hydroxylated α-cristobalite SiO2(101) (single silanols, 4.9 OH/nm²), band of the bend of OH bonded to Si (mixed with the Si-O stretch of OH bonded to Si; motion of the slab's own bonds; 3 modes per cell) at the reacting site after the step Ga-O-H* + HfCl4 → Ga-O-HfCl3* + HCl (earlier: GaMe3 binds at O-H and loses Me as CH4, then H2O replaces the grafted group's Me with OH, releasing CH4 (twice)), slab model with a cell area of 1.6 nm²
functional: r2SCAN+rVV10
remark: such values missed their lab check in r2SCAN+rVV10; the product may have lower forms
harmonic vibrational frequency (intensity-weighted average): 881 cm^-1